Simulation summary

| formula | system | functional | remark | ¹¹⁵In NMR quadrupolar coupling parameter C_Q [MHz] | η_Q |
|---|---|---|---|---|---|
| a-InGaZnO4 (low density, 4.75 g/cc) | In atom (bonded to 5 O; 2.63 Å from the defect) at interstitial H (charge +1; as a hydroxyl; nearest metals In at 2.6 Å, In at 2.7 Å, Zn at 3.0 Å, Zn at 3.6 Å and Zn at 3.8 Å) | r2SCAN | such values missed their lab check, which had only other elements; a learned potential made the glass | 322 | 0.62 |